| compound | space group | theory | density of electronic states g(E) within roughly 0.4 eV on either side of the Fermi level [states/eV per atom] |
|---|---|---|---|
| In2BNP2 | #156 | vdW-DF-cx | 0.102 |